First-principles data

SevenNet-l3i5 (machine-learned potential) run on L21 TiRu₂Si finished: volume = 14 Å³/atom
HISS run on CdSnZnO3 (P21/m), (010) surface, 6.6 Å film finished: electron affinity = 3.4 eV
SevenNet-l3i5 (machine-learned potential) run on Hf₂PdCu₂ (P4/mbm) (remark: doubtful: it relaxed to a cell whose proportions differ from the given one's by over 8%) finished: formation energy = -0.3 eV/atom
HSE06 run on (11-20)-oriented LiVSe₂ surface (R3m), 13.4 Å thick film finished: ionization energy = 5.1 eV
HISS run on IrPt2S6 (C2/m), neutral S vacancy (next to 3 Pt), 27-atom cell finished: density of states within about 0.4 eV of the Fermi level = 0.219 states/eV per atom
PBEsol+SOC run on Y₆UO₁₂ (R-3), neutral Y self-interstitial, cell size N_atoms = 38 (remark: doubtful: the moment doesn't fit the electron count, so bands are partly filled on this k-mesh) finished: net spin moment of the cell = 2.227 μB, largest spin moment on one atom = 1.201 μB, largest orbital moment on one atom, in size = 1.210 μB
HSE06 run on Hf₂TaNbGe₂ (Immm) (remark: doubtful: it includes the strain energy of another functional's geometry) finished: formation energy = -0.7 eV/atom
MS-PBEl run on Ba2Mg4AgAuSi2 (Amm2) finished: calculated band gap = 0.0 eV
PBEsol+D3(BJ) run on Zn2Si2PSb2As (C2) finished: volume = 23 Å³/atom
PET-OMat-S (machine-learned potential) run on NiAu₆Cu₅ (Immm) finished: bulk modulus = 143 GPa
PBEsol run on CsFeI₃ (C2/m) finished: net magnetic moment = 0.8 μB/atom
r2SCAN+SOC run on (100)-oriented BaMg₂AuAg surface (I4mm), 4.5 Å thick film finished: surface energy = 0.7 J/m2
HSEsol+SOC run on (100)-oriented Ag₅F₃Br₂ surface (C2/m), 15.4 Å thick film finished: calculated smallest direct gap = 1.102 eV
r²SCAN run on (11-20)-oriented Y₃Sc₂ surface (R-3m), 3.4 Å thick film finished: mean distance to the nearest neighbour = 3.273 Å, distance between the film's outermost nuclei = 1.976 Å, shortest distance between two atoms = 3.212 Å
r2SCAN+SOC run on Sr₂Pt₄Ga₃As (C222), neutral Ga-site vacancy (4-fold site), cell size N_atoms = 30 finished: density of states within about 0.4 eV of the Fermi level = 0.369 states/eV per atom
r²SCAN run on Ti₃PdPt₂In₃ (P-6) finished: volume = 18 Å³/atom